Computed values

When Sn5Ge5Si6 [P1] is calculated with DFT (PBEsol), the computed gap between filled and empty levels is 0.000 eV.
When Sc2Rh5AlB2 [P4/mbm] is calculated with SG4, the computed gap between filled and empty levels is 0.000 eV.
We ran hybrid DFT (HSE06) on Br_{Se} in tetragonal Cu2CdGeSe4 (1 in 16) and found that its computed gap between filled and empty levels is 0.000 eV.
We ran hybrid DFT (HSE06) on As substituting for Cu in Cu3N [Pm-3m] (8.33% As) and found that its computed gap between filled and empty levels is 0.000 eV.